First-principles data

When Hf2CBi (P63/mmc) is calculated with r2SCAN, the D_calc is 13.23 g/cm^3, the atomization energy per atom is 6.32 eV atom⁻¹ and the density of states at the Fermi energy is 0.407 per eV per atom.
We ran Boltzmann transport with scattering in proportion to the density of states (r2SCAN's bands fitted to HSE06's, with spin-orbit coupling) on AgTe₂Y (P3m1) (temperature: 600, bands: hse06, doping: 20) and found that its Seebeck coefficient at 600 K and an electron concentration of 10²⁰ cm⁻³ with a scattering rate proportional to the density of states is -235 uV/K and its S (p = 10²⁰ cm⁻³, T = 600 K, τ⁻¹ ∝ DOS) is 110 uV/K.